DFT results

At the r2SCAN level, rhombohedral Al5P2AsSb2 (space group No. 160) (-3% biaxial strain parallel to (0001), zero out-of-plane strain) shows a mean distance to the nearest neighbour of 2.426 Å, a shortest distance from Al to its first shell of neighbours of 2.347 Å and a longest distance from Al to its first shell of neighbours of 2.622 Å.

According to r2SCAN, AuAgCl6 (space group P312) (+1.12% shear strain between [0001] and [1-100]) has a mean distance to the nearest neighbour of 2.407 Å, a shortest distance from Cl to its first shell of neighbours of 2.378 Å and a longest distance from Cl to its first shell of neighbours of 2.642 Å.

At the r2SCAN level, K2ScInI4Br2 (space group P-1) (on the lattice of Rb2ScInI4Br2) shows a mean distance to the nearest neighbour of 2.964 Å and a mean distance from the K site to its 7 nearest neighbours of 3.662 Å.

At the r2SCAN level, orthorhombic AlIn3P2Sb2 (space group No. 25) (with the lattice vectors of In3AlAs2Sb2) shows a mean distance to the nearest neighbour of 2.660 Å and a mean distance from the P site to its 4 nearest neighbours of 2.609 Å.

According to r2SCAN, monoclinic CaGe4O9 (space group No. 5) (+1% biaxial strain parallel to (010), zero out-of-plane strain) has a mean distance to the nearest neighbour of 1.808 Å, a shortest distance from Ca to its first shell of neighbours of 2.391 Å and a longest distance from Ca to its first shell of neighbours of 2.597 Å.

According to HSE06+D3, monoclinic PtHgCl6 (space group No. 12) (+3% [001] uniaxial strain, lateral dimensions fixed) has a mean distance to the nearest neighbour of 2.353 Å, a shortest distance from Hg to its first shell of neighbours of 2.604 Å and a longest distance from Hg to its first shell of neighbours of 3.022 Å.

According to r2SCAN, rhombohedral SnLu2MgO6 (space group No. 148) (with the lattice vectors of MgLa2SnO6) has a mean distance to the nearest neighbour of 2.111 Å and a mean distance from the Lu site to its 3 nearest neighbours of 2.201 Å.

At the r2SCAN level, orthorhombic PbAg2SrGe (space group No. 44) (with the lattice vectors of SrAg2GaGe) shows a mean distance to the nearest neighbour of 2.707 Å and a mean distance from the Pb site to its 4 nearest neighbours of 2.733 Å.

At the r2SCAN level, orthorhombic GaZnScSi (space group No. 47) (with the lattice vectors of ScZnGaAl) shows a mean distance to the nearest neighbour of 2.844 Å and a mean distance from the Si site to its 12 nearest neighbours of 2.861 Å.

According to r2SCAN, trigonal GaSiO3 (space group No. 162) (under +2.25% shear between [0001] and [11-20]) has a mean distance to the nearest neighbour of 1.801 Å, a shortest distance from O to its first shell of neighbours of 1.773 Å and a longest distance from O to its first shell of neighbours of 1.915 Å.

At the r²SCAN+rVV10 level, rhombohedral Cd3Sb2S4Te2 (space group No. 166) (with the lattice vectors of Ca3Sb2S4Te2) shows a mean distance to the nearest neighbour of 2.838 Å and a mean distance from the Cd site to its 6 nearest neighbours of 2.786 Å.

At the r2SCAN level, cubic RhMnTiGe (space group No. 216) (with the lattice vectors of TiMnRhSn) (remark: doubtful) shows a mean distance to the nearest neighbour of 2.673 Å and a mean distance from the Ge site to its 8 nearest neighbours of 2.673 Å.

At the r2SCAN level, trigonal ZnCdMgO3 (space group No. 156) (+1.5% [1-100] uniaxial strain, lateral dimensions fixed) shows a mean distance to the nearest neighbour of 2.004 Å, a shortest distance from O to its first shell of neighbours of 1.948 Å and a longest distance from O to its first shell of neighbours of 2.214 Å.

According to r²SCAN+D3(BJ), trigonal Sn2GeSSe5 (space group No. 156) (under +3.6% shear between [11-20] and [1-100]) has a mean distance to the nearest neighbour of 2.606 Å, a shortest distance from Sn to its first shell of neighbours of 2.665 Å and a longest distance from Sn to its first shell of neighbours of 2.703 Å.

At the r2SCAN level, Mo4Cu (space group I4/m) (on the lattice of Mo4Ag) shows a mean distance to the nearest neighbour of 2.697 Å and a mean distance from the Cu site to its 14 nearest neighbours of 2.936 Å.

At the r2SCAN level, cubic Cd4PdY (space group No. 216) (remark: doubtful: two programs disagree under PBEsol) shows a mean distance to the nearest neighbour of 2.974 Å, a lattice constant a of 7.979 Å and a mean distance from the Cd site to its 6 nearest neighbours of 2.821 Å.